Simulation summary

At the r²SCAN on HSE06 geometries level, Al on Hf's site next to interstitial H in HfO2 (Pca21) (charge +1, spin 1/2, about C1 symmetry, nucleus: Al with 5 O at 1.85 to 1.97 Å and 1 H at 2.12 Å, part of the defect, 2.47 Å from the atom with the most spin) (remark: a lower, rearranged state exists; the electron may be partly the host's own; the isotropic part lacks core polarization) shows an isotropic ²⁷Al HFCC of -7.70 MHz and a b(²⁷Al) = (A_∥ − A_iso)/2 of 0.69 MHz.
At the rev-vdW-DF2 level, outward diffusion of F at the Pd(111) surface (1.7 F atoms/nm², from its most stable site 2.15 to 4.3 Å deep to that on the surface) (remark: not checked against measurements; a host atom moved far off its site; the saddle leads to a state with a displaced host atom) shows a ZPE-uncorrected overall barrier of 0.80 eV, a zero-point energy (ZPE) contribution to the activation barrier of 0 eV and a preexponential factor A at 300 °C of 2.5e+12 s⁻¹.
According to DFT-HSE06, Y on In's site in InAl3As4 (P-43m) (an ordered alloy, with the pure elements as reservoirs) (remark: a hybrid suits this metal reservoir poorly; not checked against measurements) has a defect formation energy E^f for a mid-gap Fermi level of -0.85 eV, a stable charge state q at midgap E_F of 0.00 e and a defect formation energy at the valence band maximum (q = 0) of -0.85 eV.
At the r²SCAN+rVV10 level, the reaction Si-O + HCl → Si-Cl + H-O of one molecule with one Si-O bond in low-density amorphous SiO2 (in the activated complex for reaction at Si in 4-fold O coordination, cleaving a typical 1.62 Å bond to O that links 2 Si at an angle of 129°) (remark: the glass is a bond-switching model) shows a partial-Hessian imaginary frequency (remaining host atoms fixed) of 151 cm-1, a Si–O distance for the scissile bond (attacked to departing atom) of 1.83 Å, an internuclear distance r between the attacked silicon and the chlorine of the attacking molecule of 2.47 Å, an interatomic distance between the reacting molecule's Cl and the migrating H of 2.09 Å and a distance between the leaving O and the transferred H of 1.01 Å.
At the DFT-r2SCAN level, V_As+H near the interface of Al2O3 and Ga-terminated GaAs(001) (1.7 Å inside GaAs from interface 1, the cation-terminated top GaAs (001) surface capped by Al2O3) (remark: one site in one model; the passivant doesn't stay bonded at the defect; includes a wider rearrangement of the stack; its depth differs with its charge; the same calculation in HSE06 missed its lab check) shows a (+2/0) charge transition level above the VBM of GaAs of 0.10 eV.
According to r²SCAN with HSE06 band edges, a Pb(In) center in InN (remark: a further charge may be stable; this method missed its lab check) has a highest stable charge state of 1 e and a lowest stable net charge of 0.00 e.
At the DFT-HSE06 level, the (Al(Zr) + W(Hf)) complex in ordered Hf0.5Zr0.5O2 (Pc, #7) (polar orthorhombic phase, Hf and Zr in alternate (001) planes, charge -3, spin 1, about C1 symmetry, nucleus: O with 1 Hf at 2.10 Å, 1 W at 2.11 Å and 2 Zr at 2.14 to 2.20 Å, 2.11 Å from the atom with the most spin) shows a principal component of A(¹⁷O) with the smallest absolute value of -0.49 MHz, an intermediate-magnitude principal value of the ¹⁷O hyperfine tensor of -3.95 MHz, a principal component of A(¹⁷O) with the largest absolute value of 6.01 MHz and a core-polarization contribution to the ¹⁷O isotropic hyperfine coupling constant of 1.39 MHz.
According to HSE06 on r²SCAN geometries, an O atom (bonded to 2 In and 1 Zn; 3.50 Å from the defect) at interstitial H (charge +1; as a hydroxyl; nearest metals Zn at 2.4 Å, Zn at 2.4 Å, Zn at 2.7 Å, In at 2.8 Å and Ga at 2.9 Å) in reduced-density amorphous InGaZnO4 (ρ = 5.24 g cm⁻³) (remark: such values missed their lab check; a learned potential made the glass; includes a lasting rearrangement of the glass) has a ¹⁷O QCC (C_Q) of 6.54 MHz.
According to DFT-HSE06, a Cl(C) center in diamond (C) (total spin moment of 3 μB in the 0 charge state and 2 μB in the -1 charge state) (remark: the spin is unsure; such barriers missed their lab check, and real ones can be far lower) has an electron capture barrier from Marcus theory (initial charge state 0) of 0.42 eV.
According to rev-vdW-DF2, an ordered monolayer of the phosphonic acid C12H27O3P (R-PO(OH)2 → RPO3* + H2, R = dodecyl) on clean NiAl(110) surface (Γ = 4.33 molecules nm⁻², 1/cell) (remark: this kind of calculation missed its lab check; such changes were mostly too negative) has a work function difference (coated minus uncoated) of -2.05 eV.
At the B3LYP-D4/C-PCM level, the intermediate in the aqueous cleavage of the Ga-N bond of GaCl2(H2O)-NHGa(OH)2(H2O) (a cluster model of GaN) by F⁻ (3 further explicit waters, etchant at 1 mol/L, a path on which the metal first binds the new group; at this point: with the bond whole and a new group other than water on the metal) shows a distance between the central Ga and the leaving N of 1.938 Å, a Ga-F bond length (entering group) of 1.833 Å and a ∠(new ligand–central atom–leaving group) of 108 deg.
At the rev-vdW-DF2//r²SCAN+rVV10 level, the ligand transfer F* + Hhfac → hfac* + HF, which hands hfac to the added Ga atom (originally bonded to 6 F) on GaF3(01-12) + 1 GaF3 unit (in-plane supercell area: 2.01 nm2) (remark: not checked against measurements) shows an adsorption energy before reaction (negative if bound) of -0.70 eV and an overall reaction energy for the lowest-energy surface structure found, separated reactants to separated products of -0.48 eV.
According to PBEsol ΔSCF on r²SCAN+rVV10 geometries, a surface Al atom (bonded to 3 Al, and to 2 Cl and W of the adsorbate; 1.4 Å above the adsorbate-free surface's top heavy atom; one of 2 alike) beside the adsorbed product of the step WCl4* → WCl3* + Cl* (earlier: WCl5 dissociates at its bond to Cl) on adsorbate-free Al (111) facet (0.91 nm⁻² coverage) (remark: its lab check passed, but had no case like this; the product may have lower forms) has an Al 2p3/2 BE (vs. E_F, one-point calibration to experiment) of 73.30 eV and an aluminum 2p3/2 core-electron binding energy shift (ΔCEBE) from the same level in the substrate of 0.66 eV.
At the rev-vdW-DF2 level, an ordered monolayer of the phosphonic acid C10H6F17O3P (R-PO(OH)2 → RPO3H* + ½ H2, R = 1H,1H,2H,2H-perfluorodecyl) on clean RuAl(110) surface (Γ = 2.66 molecules nm⁻², 1/cell) (remark: not checked against measurements; r2SCAN+rVV10's magnetism here may be an artefact) shows a reaction energy per molecule relative to the uncoated surface and gas-phase molecules (negative = favorable) of -2.38 eV, an energy change per unit area on reaction of the gas with the uncoated surface (negative if energy is released) of -6.3 eV/nm² and a bare-surface work function Φ_0 of 4.94 eV.
According to HSE06 ΔSCF on r²SCAN+rVV10 geometries, a C atom (in CH2Ga; bonded to 2 H and Ga, and to Ga of the surface) of the adsorbed product of the step O-GaMe2* → O-Ga(CH2)* + CH4 (earlier: GaMe3 binds at O-H and loses Me as CH4) on (010) β-Ga2O3 hydroxylated to 5.8 bridging and 5.8 terminal OH/nm² (0.73 nm⁻² coverage) (remark: not checked against measurements; the product may have lower forms) has a shift in carbon 1s binding energy from that of carbon bonded to 3 H and Ga in trimethylgallium vapour of -1.31 eV.
According to HSE06-D3(BJ)//r²SCAN+rVV10, the reaction Ca* + 2 F* + 2 pyridine(g) → Ca vacancy + CaF2(py)2(g) (py = pyridine) at a top Ca atom (originally bonded to 7 F) on CaF2 (111) surface (in-plane supercell area: 1.52 nm2) (remark: not checked against measurements) has an overall ΔE per removed atom of 4.42 eV.
At the TASK on r²SCAN+rVV10 geometries level, 2H-WSe2 (P63/mmc) with Cl on 2.08% of the Se sites (6.7×10²⁰ cm⁻³) (bulk layered crystal, periodic array of neutral dopants, at the undoped r2SCAN+rVV10 lattice, no spin-orbit coupling) (remark: not checked against measurements) shows a Fermi energy referenced to the CBM (RBA, dopant-free host, same electron density) of 0.131 eV and a Fermi-level DOS of the undoped crystal in the rigid-band approximation (RBA) at the same electron density n of 1.1e+22 per eV per cm³.
According to B3LYP-D4/C-PCM, the intermediate of HO2⁻-mediated oxidation of the Si–Si bond of SiF3–SiH2OH, a cluster model of silicon, in water (3 further explicit waters, etchant at 1 mol/L, multistep oxidation; at this point: adduct) has a distance between the central Si and the leaving Si of 2.361 Å, a Si-O bond length (entering group) of 1.761 Å and a ∠(new ligand–central atom–leaving group) of 88 deg.
At the DFT-HSE06 level, the (Cl(Se) + Ta(W)) complex in 2H-WSe2 (2H phase, experimental lattice parameters, 0 charge state, Cs symmetry) shows a mean Cl–W distance (defect Cl to 2 W neighbours) of 2.455 Å.
At the HSE06 on r²SCAN+rVV10 geometries level, P42/nmc ZrO2 containing 3.12 cation% Ca, compensating O vacancies on 1.56% and further uncompensated O vacancies on 3.12% of the O sites (zero stress, one Zr31CaO61 special quasirandom structure (SQS)) (remark: the same calculation in r2SCAN+rVV10 missed its lab check) shows a relative energy with respect to the ferroelectric Pca2_1 phase of 13.4 meV per formula unit.
According to DFT-r2SCAN, the (Y(Zr) + V(O)) complex in monoclinic ZrO2 (P21/c, #14) (net charge -1, at the O lattice position having 3 Zr atoms 2.05 to 2.16 Å away) (remark: such values missed their lab check) has a ΔE_B(O 1s) w.r.t. perfect bulk (initial-state approx., 1 atom, 2.2 Å from defect center) of -0.28 eV, a ΔE_B(O 1s) w.r.t. perfect bulk (initial-state approx., 1 atom, 2.3 Å from defect center) of -0.35 eV, a ΔE_B(O 1s) w.r.t. perfect bulk (initial-state approx., 1 atom, 2.4 Å from defect center) of -0.41 eV, a ΔE_B(O 1s) w.r.t. perfect bulk (initial-state approx., 1 atom, 2.7 Å from defect center) of -0.41 eV, a ΔE_B(O 1s) w.r.t. perfect bulk (initial-state approx., 1 atom, 2.9 Å from defect center) of -0.37 eV and a ΔE_B(O 1s) w.r.t. perfect bulk (initial-state approx., 1 atom, 3.1 Å from defect center) of -0.06 eV.
According to DD-r²SCAN, a N(B) center in h-BN (total spin moment of 0 μB in the +2 charge state and 1 μB in the +1 charge state) (remark: such values missed their lab check) has a FWHM at 0 K of the luminescence from electron capture by a centre of charge +2 of 0.65 eV.
According to DFT-r2SCAN, an O atom (bonded to 2 In and 2 Zn; 3.38 Å from the defect) at interstitial H (charge -1; as a hydroxyl; nearest metals In at 2.2 Å, Zn at 2.3 Å, Zn at 2.3 Å, Zn at 2.5 Å and Zn at 2.8 Å) in amorphous In-Zn oxide (In:Zn = 1:1) (remark: not checked against measurements; a learned potential made the glass; it may ionize in a larger cell; metals trap two of the electrons, and in HSE06 such forms are almost never as stable as charge +1; without the cell's charged background, about 0.2 eV higher per unit of positive charge; with the core hole its sign may differ) has an initial-state oxygen 1s core-electron binding energy minus its mean value in the film without defects of -0.35 eV and an initial-state contribution to the O 1s binding energy shift, referenced to the same atom with no defect present of 0.08 eV.
At the HSE06 + one-dimensional multiphonon theory level, a Mo(Al) center in AlN (total spin moment of 4 μB in the -1 charge state and 5 μB in the -2 charge state) (remark: such values missed their lab check badly, and real capture can be far faster) shows an electron trapping cross-section at 300 K, direct multiphonon mechanism, trap charge -1 before capture of 6e-18 cm², an electron trapping cross-section at 150 K, direct multiphonon mechanism, trap charge -1 before capture of 1.1e-18 cm², an electron trapping cross-section at 450 K, direct multiphonon mechanism, trap charge -1 before capture of 1.2e-17 cm², a direct multiphonon electron capture coefficient at 300 K for the defect in charge state -1 of 1.3e-10 cm³/s and an E_σ for electron capture near 300 K, initial charge state q = -1 of 0.05 eV.
At the DFT-r2SCAN level, Er on Mg's site in rutile MgF2 (P42/mnm) shows a number of unpaired spins in the +1 charge state (4f electrons not counted) of 0.0 and a number of unpaired spins in the 0 charge state (4f electrons not counted) of 1.
According to r²SCAN-D4//ωB97X-D3(BJ), the gas-phase dissociative electron attachment e⁻ + Hf(NHtBu)(OMe)3 → Hf(NHtBu)(OMe)2⁻ + OCH3 (remark: not checked against measurements) has a thermodynamic threshold energy at 0 K of 4.71 eV.
According to DFT (LDA), a (001) superlattice of anatase TiO2 and SnO2 (5 and 1 cation planes in turn, stress-free, space group I-4m2, the ideal anatase cell's axes a ≤ b, single domain at 0 K and fixed strain) (remark: the same calculation in r2SCAN+rVV10 missed its lab check) has a dielectric constant κ normal to the layers, averaged over the field range ±1 MV/cm of 20.1, a polarization change ΔP_⊥ under 1 MV/cm applied normal to the layers of 1.69 μC cm⁻² and an energy stored per unit volume at 1 MV/cm along the layer normal of 0.85 J/cm³.
According to HSE06-D3(BJ)//r²SCAN+rVV10, the etch step *GaCl2 + Cl2(g) → *GaCl2-Cl + Cl (on 1 N), where Cl is shared with Ga (Cl2 splitting its Cl-Cl bond; once the site has reacted with 2 Cl2) on bare GaN(10-10) (0.99 nm² cell) (remark: the reference surface relaxed to a lower form; the site starts with other ligands than the equation's) has a calculated HOMO–LUMO gap of the thin slab before the step, including surface states of 2.59 eV, a pre-reaction highest occupied energy level of the slab with respect to vacuum of -6.95 eV and a pre-reaction lowest unoccupied energy level of the slab with respect to vacuum of -4.37 eV.
According to ωB97X-D3(BJ), the SiF4 + H2O2 → SiF3OOH + HF protolysis transition state in the gas phase (singlet-state reaction) has a H···F separation in the nascent bond of 1.18 Å and a MBO(H···F) for the bond being formed of 0.45.
According to DD-PBE0 on HSE06 geometries, a Ru(Al) center in corundum (Al2O3) (spin-1/2 center with charge -2 and roughly C1 symmetry) (remark: this charge is never the stable one) has a spin population summed over all Al atoms of 0.00 electrons, a spin population summed over all O atoms of 0.18 electrons and a spin population summed over all Ru atoms of 0.82 electrons.
At the LAK on r²SCAN geometries level, an O atom (bonded to 1 In and 2 Ga; 3.59 Å from the defect) at an O vacancy holding one H (charge -1; as H on metal; the missing O was bonded to 1 In and 2 Ga; nearest metals Ga at 1.8 Å, Ga at 2.0 Å, In at 2.5 Å, Zn at 3.3 Å and Ga at 3.4 Å) in amorphous phase of In-Ga-Zn-O with 1:4:1 cation stoichiometry (remark: such values missed their lab check; a learned potential made the glass; it may ionize in a larger cell; metals trap two of the electrons, and in HSE06 such forms are almost never as stable as charge +1) shows a ¹⁷O QCC (C_Q) of 4.98 MHz.
At the r²SCAN-D4//ωB97X-D3(BJ) level, the gas-phase dissociative electron attachment e⁻ + YCp2Br → YCp2 + Br⁻ (remark: not checked against measurements) shows a thermodynamic threshold energy at 0 K of 1.59 eV.